DFT results

## monoclinic ordered K0.5Na0.5AuO2 (space group C2/m)
r2SCAN+rVV10 results
magnetization M: 0.0 μB/atom

## tetragonal ZrCu2 (space group I4/mmm)
r²SCAN results
magnetization M: 0.0 μB/atom

## LaTiO3 (space group R-3c)
GGA-PBE results
magnetization M: 0.0 μB/atom
measured: LaTiO3 (phase not stated): saturation moment per atom = 0.0014 μB (polycrystal, 4.2 K, weak ferromagnet, approximate value)

## trigonal Lu2Hf2BS3 (space group P-3m1)
GGA-PBE results
magnetization M: 0.0 μB/atom

## MgNiPt2O6 (space group Cmmm)
r2SCAN+U results
magnetization M: 0.0 μB/atom

## rhombohedral BAsO3 (space group R3)
GGA-PBE results
magnetization M: 0.0 μB/atom

## orthorhombic KYbMn2O6 (space group Cmmm)
r²SCAN results
magnetization M: 0.0 μB/atom

## AgCuAl2S4 (space group I-4)
r2SCANh results
magnetization M: 0.0 μB/atom

## EuGa2Se4 (space group Cccm)
r²SCAN results
remark: the magnetic order is undecided
magnetization M: 0.0 μB/atom

## CsTl3Cl4 (space group Im-3m)
r2SCAN+rVV10 results
magnetization M: 0.0 μB/atom

## monoclinic NaSn2IrS6 (space group C2/m)
GGA-PBE results
magnetization M: 0.0 μB/atom

## tetragonal chromium difluoride (space group I4/mcm)
r2SCAN+U results
magnetization M: 0.0 μB/atom

## Pt3P4S4 (space group R3)
HSE results
magnetization M: 0.0 μB/atom

## triclinic Ac2MnMoO6 (space group P-1)
r2SCAN+U results
magnetization M: 0.0 μB/atom

## AuPb3 (space group I-42m)
r²SCAN results
magnetization M: 0.0 μB/atom

## monoclinic Bi2AlS4Br (space group C2/m)
HSE06+D3 results
magnetization M: 0.0 μB/atom

## triclinic CuWO4 (space group P-1)
GGA-PBEsol results
magnetization M: 0.0 μB/atom

## monoclinic Rb2KCrO4 (space group C2/m)
r2SCAN+U results
remark: the magnetic order is undecided
magnetization M: 0.1 μB/atom

## orthorhombic Pb2GeSe4 (space group Ama2)
HSEsol results
magnetization M: 0.0 μB/atom

## orthorhombic HoCrB4 (space group Cmmm)
GGA-PBE results
remark: 4f moments left out
magnetization M: 0.0 μB/atom

## tetragonal NaYSi2O4(OH)4 (space group I-4)
r2SCAN+rVV10 results
magnetization M: 0.0 μB/atom

## Mg7NiO8 (space group P4/mmm)
r2SCAN+U results
magnetization M: 0.0 μB/atom

## monoclinic LiLa2VO6 (space group C2)
r²SCAN results
magnetization M: 0.0 μB/atom

## orthorhombic BaAg2SnTe4 (space group I222)
r2SCAN+rVV10 results
magnetization M: 0.0 μB/atom

## trigonal K3Au3Bi2 (space group P-3m1)
r2SCAN+rVV10 results
magnetization M: 0.0 μB/atom

## trigonal Bi2Sn2Te5 (space group P-3m1)
HSE results
magnetization M: 0.0 μB/atom

## tetragonal MnNiGe (space group P4/nmm)
GGA-PBE results
magnetization M: 1.0 μB/atom

## Ca2Ni3F12 (space group R-3)
r2SCAN+U results
remark: the magnetic order is undecided
magnetization M: 0.2 μB/atom

## monoclinic Y2Mn2C3 (space group C2/m)
r²SCAN results
magnetization M: 0.0 μB/atom

## tetragonal Gd2CO (space group I41/amd)
GGA-PBE results
magnetization M: 3.5 μB/atom

## hexagonal Mn2Ni2GaGe (space group P-6m2)
r²SCAN results
remark: the magnetic order is undecided
magnetization M: 1.3 μB/atom

## Eu2MgF6 (space group P-3m1)
r²SCAN results
magnetization M: 1.6 μB/atom